Formula, Space group, System, Method, Remark, Result
tetragonal Cs5CuO2Te, "P4/mmm, tetragonal", -, PBE0, -, calculated largest energy gap near the Fermi level 2.656 eV; calculated occupied-unoccupied gap 2.656 eV
RuIr2Co2 intermetallic, -, "thin (0001)-oriented layer, approximately 10 Å thick, indexed in the ordered unit cell, with Ag on the outermost Ir sites", LDA, -, vacuum work function 4.86 eV
HfZrH4S4, C2/m, -, HSE06+D3(BJ), -, calculated E_g 1.98 eV
hexagonal titanium chromium aluminum nitride Ti4CrAlN2, "P-6m2, hexagonal", -, r2SCAN, -, formation enthalpy -1.09 eV atom⁻¹
(100)-oriented tetragonal Hg2ZnSTe2 surface, "I-4m2, tetragonal", 6.5 Å thin film, PBEsol, -, surface energy per unit area 0.25 J/m2
12R-Ba4CeMn3O12, -, -, TASK, not the ground state, maximum local spin moment 3.028 Bohr magnetons
CaZnGe, P-6m2, -, MACE-MPA-0 (machine-learned potential), -, formation enthalpy -0.52 eV atom⁻¹
In3GaNAs3, P1, -, PET-MAD-S 1.6 (machine-learned potential), -, cell volume per atom 23.4 A^3/atom